First-principles data

- (001)-oriented monoclinic HfO₂ after surface hydroxylation (7.6 × 10¹⁴ OH/cm² in bridging sites), surface Hf atom (bonded to 6 O, and to O of the adsorbate; 1.0 Å below the adsorbate-free surface's top heavy atom) beside intact adsorbed hexafluoroacetylacetone (enol), areal coverage of 0.95 per square nanometer: PBEsol ΔSCF on r2SCAN+rVV10 geometries (remark: its lab check passed, but had no case like this; its calibration, in a metal, may not carry over; at best metastable, as a reacted form is lower; less sure for a transition metal in a compound) E_B(Hf 4f7/2) (adsorbate-free surface E_vac = 0, calibrated to one experimental line) 20.99 eV